| Formula | Space group | Method | Result | expt. |
|---|---|---|---|---|
| GaRhCl6 | C2 | r²SCAN+rVV10 shifted to the HSE06 gap | refractive index in the long-wavelength limit 2.05; ε_∞ 4.20; refractive index at 589 nm 2.12; long-wavelength refractive-index anisotropy 0.099; birefringence at 589 nm 0.119; Abbe number (ν_d) 19 | - |
| NaAs4O6At | P6/mmm | r²SCAN+rVV10 shifted to the HSE06 gap | refractive index in the long-wavelength limit 2.14; ε_∞ 4.56; refractive index at 589 nm 2.24; long-wavelength refractive-index anisotropy 0.164; birefringence at 589 nm 0.202; Abbe number (ν_d) 15 | - |
| Cs3Ge2BO7 | C2/c | r²SCAN shifted to the HSE06 gap | refractive index in the long-wavelength limit 1.68; ε_∞ 2.81; refractive index at 589 nm 1.70; long-wavelength refractive-index anisotropy 0.006; birefringence at 589 nm 0.005; Abbe number (ν_d) 54 | - |
| NaCaB5O6(OH)6·5H2O | P-1 | r²SCAN+rVV10 shifted to the HSE06 gap | refractive index in the long-wavelength limit 1.52; ε_∞ 2.30; refractive index at 589 nm 1.53; long-wavelength refractive-index anisotropy 0.030; birefringence at 589 nm 0.031; Abbe number (ν_d) 90 | refractive index = 1.5 (ulexite, at 589 nm), size of the birefringence = 0.029 (ulexite, single crystal, at 589 nm) |
| potassium promethium zirconium sulfide (K3Pm3ZrS8) | R-3m | r²SCAN+rVV10 shifted to the HSE06 gap | refractive index in the long-wavelength limit 2.23; ε_∞ 4.96; refractive index at 589 nm 2.37; long-wavelength refractive-index anisotropy 0.173; birefringence at 589 nm 0.231; energy at which direct absorption first reaches 1 per micrometre 3.10 eV | - |
| InGaMo2O8 | P-3m1 | r²SCAN+U shifted to the HSE06 gap | refractive index in the long-wavelength limit 2.02; ε_∞ 4.06; refractive index at 589 nm 2.08; long-wavelength refractive-index anisotropy 0.013; birefringence at 589 nm 0.004; Abbe number (ν_d) 20 | - |
| barium niobium nitride (Ba5NbN5) | Pbcm | r²SCAN shifted to the HSE06 gap | refractive index in the long-wavelength limit 2.51; ε_∞ 6.29; refractive index at 589 nm 2.76; long-wavelength refractive-index anisotropy 0.021; birefringence at 589 nm 0.036; energy at which direct absorption first reaches 1 per micrometre 2.43 eV | - |
| C7H15BrN2O | P21 | r²SCAN+rVV10 shifted to the HSE06 gap | refractive index in the long-wavelength limit 1.59; ε_∞ 2.52; refractive index at 589 nm 1.60; long-wavelength refractive-index anisotropy 0.056; birefringence at 589 nm 0.060; Abbe number (ν_d) 51 | - |
| RbAmCl6 | C2/m | r²SCAN+rVV10 shifted to the HSE06 gap | refractive index in the long-wavelength limit 2.12; ε_∞ 4.50; refractive index at 589 nm 2.75; long-wavelength refractive-index anisotropy 0.090; birefringence at 589 nm 0.303; energy at which direct absorption first reaches 1 per micrometre 1.67 eV | - |
| potassium praseodymium promethium oxide (K3Pr2PmO6) | C2/m | r²SCAN shifted to the HSE06 gap | refractive index in the long-wavelength limit 1.84; ε_∞ 3.39; refractive index at 589 nm 1.88; long-wavelength refractive-index anisotropy 0.093; birefringence at 589 nm 0.101; Abbe number (ν_d) 36 | - |
| Sr2H3I | P-3m1 | r²SCAN shifted to the HSE06 gap | refractive index in the long-wavelength limit 2.03; ε_∞ 4.12; refractive index at 589 nm 2.11; long-wavelength refractive-index anisotropy 0.019; birefringence at 589 nm 0.036; Abbe number (ν_d) 17 | - |
| C6H6CaCl2N2O | Pc | r²SCAN+rVV10 shifted to the HSE06 gap | refractive index in the long-wavelength limit 1.69; ε_∞ 2.84; refractive index at 589 nm 1.72; long-wavelength refractive-index anisotropy 0.238; birefringence at 589 nm 0.265; Abbe number (ν_d) 30 | - |